formula & space group & case & method & remark & result \\
\hline
interstitial H in amorphous InGaZnO4 & - & mean over sites & HISS & a learned potential made the glass; not checked against measurements & thermodynamic transition level (+1/-1) below E$_C$ (only the hydride considered at q = -1) -0.56 eV \\
the aqueous reaction HF + Si(OH)2(GeH3)2 → SiF(OH)2(GeH3) + GeH4 & - & undissociated molecules at 1 mol/L in pure water, no explicit solvent & DLPNO-CCSD(T)/CBS//B3LYP-D4 plus ωB97M-V/SMD solvation & checked against only a few measurements; the continuum hydrates HF too weakly & free energy of reaction ΔG$_r$ (T = 25 °C) -141.7 kJ mol⁻¹ \\
reaction Ru(EtCp)(dmpd)(g) + 38 O3(g) → Ru(s) + 14 CO2(g) + 38 O2(g) + 10 H2O(g) & - & dmpd: 2,4-dimethylpentadienyl & rev-vdW-DF2 & this method missed its lab check, putting depositions too far uphill & ΔE$_{elec}$ of reaction -128.40 eV; ΔG$_{rxn}$ (200 °C, each gas at 1 bar) -143.75 eV; ΔG$_{rxn}$ (300 °C, each gas at 1 bar) -147.09 eV; ΔG$_{rxn}$ (400 °C, each gas at 1 bar) -150.33 eV \\
clean (110) surface of In$_{0.5}$Ga$_{0.5}$As & - & etch step *AsH2 + *AsH → *As + AsH3(g) (AsH3 forming from AsH2 and a neighbouring AsH; once the site has reacted with 3 HF), 1.46 nm² cell & r2SCAN+rVV10 & not checked against measurements; the alloy is an ordered stand-in; the initial surface may have a lower form & net reaction energy after product desorption 1.53 eV; ΔE to the adsorbed final state, prior to desorption 0.69 eV \\
F-covered Mo(110) at a coverage of 1.2 F atoms/nm², starting from the clean surface & - & 0.84 nm² cell & r2SCAN+rVV10 & from a provisional projection & initial-state average ICOHP of the back bonds to Mo left unbroken, for surface Mo that gains 1 added F neighbours -2.27 eV; avg. ICOHP (Mo–Mo back bonds, intact), after modification, surface Mo bound to 1 added F -2.12 eV \\
WOI on W(110) & - & - & rev-vdW-DF2 & this method missed its lab check on binding energies & ΔG of adsorption at 200 °C and a pressure of 10 Pa, harmonic adsorbate model -5.41 eV; ΔG of adsorption at 300 °C and a pressure of 10 Pa, harmonic adsorbate model -5.10 eV; ΔG of adsorption at 400 °C and a pressure of 10 Pa, harmonic adsorbate model -4.80 eV \\
Zn_i in amorphous Si$_4$O$_5$N$_2$ & - & charge 0, mean over cells & PBEsol on r2SCAN geometries & not checked against measurements; a learned potential made the glass & barrier for 10 Å migration out of its deepest site 1.82 eV \\
gas-phase DI channel e⁻ + BiH$_3$ → 2e⁻ + BiH$_2$⁺ + H & - & - & CCSD(T)//ωB97X-D3(BJ) & not checked against measurements & 0 K thermochemical limit for the reaction 10.57 eV \\
the reaction Ni(CH2CHCH2)(Cp)* → Ni(Cp)* + CH2CHCH2* on Ni(111) & - & - & optB88-vdW//rev-vdW-DF2 & the same calculation in rev-vdW-DF2 missed its lab check; the path may rise further; only an estimate, as no saddle converged & intrinsic activation energy of the surface step, from the adsorbed reactant 0.64 eV; apparent activation barrier, referenced to the gas-phase reactant -0.39 eV \\
gas-phase dissociative ionization e⁻ + SiEtF2 → SiEtF⁺ + F + 2 e⁻ & - & - & PBE0-D3(BJ)//ωB97X-D3(BJ) & not checked against measurements & 0 K thermochemical limit for the reaction 13.58 eV \\
bare C54-TiSi$_2$(001) vs. a-SiO$_2$ (4.1 OH/nm²) & - & initial uptake of MoO2Br2 with no inhibitor, precursor at 10 Pa & transition-state theory on optB88-vdW//r2SCAN+rVV10 (no better than guessing on published processes) & r2SCAN+rVV10 missed its lab check on sticking probabilities; first steps on ideal surfaces, not a film's selectivity; one patch of a glass that a learned potential made; the limits are for a further step that takes 1 s or no time; the slab has a lower form; this approach missed its lab check on selectivity; uptake on TiSi2(001) may be too high & lower bound on log₁₀(r_TiSi$_2$(001)/r_SiO$_2$) at 250 °C 2.3; lower bound on log₁₀(r_TiSi$_2$(001)/r_SiO$_2$) at 400 °C 2.9; lower bound on log₁₀(r_TiSi$_2$(001)/r_SiO$_2$) at 550 °C 3.2; upper end of the estimated range of log10 of the TiSi$_2$(001)-to-SiO$_2$ uptake rate ratio at 250 °C 5.2; upper end of the estimated range of log10 of the TiSi$_2$(001)-to-SiO$_2$ uptake rate ratio at 400 °C 5.1; upper end of the estimated range of log10 of the TiSi$_2$(001)-to-SiO$_2$ uptake rate ratio at 550 °C 5.1 \\
Be + S system (two neutral atoms in free space) & - & lowest electronic state found & scalar-relativistic r2SCAN & - & E(HOMO) at a distance of 0.3 Å -8.39 eV; E(HOMO) at a distance of 0.35 Å -8.04 eV; E(HOMO) at a distance of 0.4 Å -7.60 eV; E(HOMO) at a distance of 0.45 Å -7.18 eV; E(HOMO) at a distance of 0.5 Å -6.83 eV; E(HOMO) at a distance of 0.6 Å -6.30 eV \\
bare CoSi2(111), ending in a Si-Co-Si trilayer & - & reacted GeH4 (split into GeH2 (on Co and Si) and 2 × H (on Si)), coverage 0.91 per nm² & r2SCAN on r2SCAN+rVV10 geometries & other products may be lower & adsorbate-modified work function 4.82 eV \\
gaseous CoF2(OH) & - & name: difluoro(hydroxo)cobalt & ωB97X-D3(BJ) & - & central atom–ligand distance d(Co–F) 1.730 Å; d(Co–O) 1.744 Å; F–Co–F valence angle 122 °; smallest ∠(F–Co–O) 118 °; widest F–Co–O angle 120 ° \\
Ni substituting for Ru at the Σ3 (111)[1$\bar{1}$0] symmetric tilt grain boundary in CsCl-type RuAl & - & 1.62 solute atoms per nm² & r2SCAN + Landauer transport & this method missed its lab check on pure metals' clean boundaries; the solute hardly binds there; the solute's site lies off the boundary plane; may not be converged & change in specific resistance relative to the clean grain boundary -0.18 fΩ m²; resistance-area product 1.33 fΩ m²; mean electron reflection probability 64.8 %; ballistic Landauer conductance per unit area 0.4883 ×10¹⁵ S/m² \\
diamond cubic Si & Fd$\bar{3}$m, No. 227 & Cd at a substitutional site, charge +1, spin 3/2, about Td symmetry, nucleus: Si with 4 Si at 2.35 to 2.36 Å, 5.97 Å from the atom with the most spin, mean of 12 alike & r2SCAN on HSE06 geometries & - & ∫(ρ↑ − ρ↓) dV over the atom's Voronoi cell 0.036 electrons \\
reaction cyclo[CCHCHCHCH]* → cyclo[CCCHCHCH]* + H* on Si-terminated ZrSi2(021) (axes c < a < b) & - & - & rev-vdW-DF2 & - & d$_{TS}$(C-H), breaking bond 1.52 Å; magnitude of the imaginary vibrational wavenumber at the saddle point, slab kept rigid 1017 cm^-1; net QTAIM charge on the adsorbate in the transition state -1.91 e; ZPE difference between transition state and initial state -0.23 eV \\
amorphous indium gallium zinc oxide with an atomic ratio of In:Ga:Zn = 1:3:2 & - & O atom (neighbours Ga at 1.81 Å (which has 4 O), Ga at 1.82 Å (4 O); 3.42 Å from the defect) at an O vacancy holding one H (charge -1; as H on metal; the missing O was bonded to 1 In, 1 Ga and 1 Zn; nearest metals Zn at 1.5 Å, Ga at 1.6 Å, In at 2.4 Å, Ga at 3.1 Å and Zn at 3.3 Å) & LAK ΔSCF on r2SCAN geometries & not checked against measurements; a learned potential made the glass; the structure isn't a minimum in HSE06; metals trap two of the electrons, and in HSE06 such forms are almost never as stable as charge +1; without the cell's charged background, about 0.2 eV higher per unit of positive charge & ΔBE(O 1s) relative to the O mean in the defect-free film -0.64 eV \\
diffusion of the interstitial Cu along the Σ5 (310)[001] symmetric tilt grain boundary in rock-salt TiN & - & - & GGA-PBEsol & not checked against measurements & migration activation energy E$_a$,m parallel to [001] 2.69 eV; migration activation energy E$_a$,m parallel to [1$\bar{3}$0] 3.09 eV; lowest-direction migration energy relative to bulk 1.42 eV; migration barrier in the easiest direction minus the bulk's, plus the segregation energy -4.55 eV \\
C2H2 adsorbed on bare Ge(100), with buckled dimers (p(2×2)) & - & coverage 0.78 per nm², intact & rev-vdW-DF2//r2SCAN+rVV10 & the same calculation in r2SCAN+rVV10 missed its lab check & ΔE$_{ads}$ (negative means binding) -1.67 eV \\
gaseous YCp2⁺ & - & singlet, cation of: bis(cyclopentadienyl)yttrium & ωB97X-D3(BJ) & - & min. Y-C distance (centre to ligand) 2.539 Å; longest Y(center)–C(ligand) distance 2.560 Å; Cg–Y–Cg angle (Cg = Cp ring centroid) 139 ° \\
Ge + Au system (two neutral atoms in free space) & - & lowest electronic state found, relative to the separate atoms & scalar-relativistic Hartree-Fock & not checked against measurements & interaction energy at a separation of 1.4 Å 32.51 eV; interaction energy at a separation of 1.5 Å 20.22 eV; interaction energy at a separation of 1.6 Å 12.31 eV; interaction energy at a separation of 1.8 Å 3.966 eV; interaction energy at a separation of 2 Å 0.584 eV; interaction energy at a separation of 2.2 Å -0.673 eV \\
an adatom of Ni on free-standing monolayer InSe & - & - & r2SCAN+rVV10 & the carrier is lower when delocalised; such values missed their lab check & double donor level (2+/+) above E$_v$ -0.85 eV; double donor level (2+/+) below E$_c$ 2.92 eV; ε(+2/+1) − E$_{vac}$ -7.12 eV \\
bare monoclinic WO$_3$(001) substrate & - & ordered monolayer of the carboxylic acid C3H6O2 (R-COOH → RCOO* + H*, R = ethyl, H* on a surface anion), 1.84 molecules per nm², 1 per cell & optB88-vdW on rev-vdW-DF2 geometries & this kind of calculation missed its lab check; such changes were mostly too negative; protons moved, so the layer isn't quite the equation's product & coating-induced vacuum level shift without band bending -1.43 eV \\
unmodified copper (111) & - & ordered monolayer of the phosphonic acid C12H24F3O3P (R-PO(OH)2 → RPO3H* + ½ H2, R = 12,12,12-trifluorododecyl), 3.64 molecules per nm², 1 per cell & r2SCAN+rVV10 on rev-vdW-DF2 geometries & this kind of calculation missed its lab check; such changes were mostly too negative & coating-induced work function change 0.26 eV \\
α-cristobalite SiO2(101) with 4.9 single silanols per nm² & - & reaction O-H* + AlMe2(OiPr) → O-AlMe(OiPr)* + CH4 (first ligand exchange), 1.63 nm² cell & transition-state theory on ωB97M-V//r2SCAN+rVV10 & r2SCAN+rVV10 missed its lab check on barriers & base-10 logarithm of the rate constant (s⁻¹) at 100 °C, with the adsorbed state as the initial state 5.4; base-10 logarithm of the rate constant (s⁻¹) at 200 °C, with the adsorbed state as the initial state 7.2; base-10 logarithm of the rate constant (s⁻¹) at 300 °C, with the adsorbed state as the initial state 8.3; base-10 logarithm of the rate constant (s⁻¹) at 400 °C, with the adsorbed state as the initial state 9.1 \\
gas-phase dissociative electron attachment e⁻ + CuCl(vtms) → CuCl⁻ + SiMe3(vinyl) & - & vtms: vinyltrimethylsilane & PBE0-D3(BJ)//ωB97X-D3(BJ) & not checked against measurements & 0 K thermochemical limit for the reaction 0.49 eV \\
gaseous Mo(iPr)F5 & - & name: pentafluoro(isopropyl)molybdenum & binary-encounter-Bethe (BEB) theory on Hartree-Fock orbitals with an ωB97M-V threshold & not checked against measurements; Hartree-Fock's electronic state may differ from DFT's & Maxwellian electron-impact ionization rate coefficient at T$_e$ = 2 eV 7.9e-17 m³/s; Maxwellian electron-impact ionization rate coefficient at T$_e$ = 3 eV 9.1e-16 m³/s; Maxwellian electron-impact ionization rate coefficient at T$_e$ = 5 eV 8.8e-15 m³/s; Maxwellian electron-impact ionization rate coefficient at T$_e$ = 10 eV 6.6e-14 m³/s \\
Cu$_2$As & P4/nmm, No. 129 & - & r2SCAN + SOC & not checked against measurements & ρ₀λ product along a (constant mean free path approximation) 9.48 ×10⁻¹⁶ Ω m²; ρ₀λ product along c (constant mean free path approximation) 13.1 ×10⁻¹⁶ Ω m²; direction-averaged ρ₀λ product (constant mean free path approximation) 10.4 ×10⁻¹⁶ Ω m² \\
the reaction CHNH2* → NH2* + CH* on Si-terminated MnP-type RhSi(011) (axes b < a < c) & - & - & rev-vdW-DF2 & not checked against measurements & energy of reaction with all species adsorbed separately -0.07 eV \\
model 3 of the SiO$_2$/Si(001) interface & - & O atom (bonded to 2 Si at 1.62 to 1.68 Å with an angle of 118°; 3.7 Å from the defect's centre; 0.5 Å into the Si from the interface) at a Si dangling bond (backed by three Si, a centre of the Pb family) with added F (charge 0; 0.5 Å into the Si from the interface) in a stack & PBEsol ΔSCF on HSE06 geometries & atoms' shifts narrowly missed their lab check; one small model of the interface & ΔE$_B$(O 1s) relative to the same atom in the defect-free system -0.04 eV; O 1s ΔBE, initial-state part (with defect minus without, same atom) -0.04 eV; final-state (screening) contribution to the O 1s binding energy shift relative to the same atom in the defect-free structure 0.00 eV \\
an intermediate of the gas-phase ligand exchange IrF6 + Al(C2H5)3 → Ir(C2H5)F5 + Al(C2H5)2F & - & quartet, whose only reacting bonds are the old Ir-F and the new Al-F & ωB97X-D3(BJ) & - & r_Ir–F (bond cleaved in the reaction) 2.13 Å; iridium-fluorine bond order from Mayer analysis for the bond that the reaction breaks 0.28; r_Al–C (bond cleaved in the reaction) 2.60 Å; aluminum-carbon bond order from Mayer analysis for the bond that the reaction breaks 0.34; Ir-C bond distance (bond that forms during the reaction) 4.33 Å; Mayer bond order of the Ir–C bond formed in the reaction 0.00 \\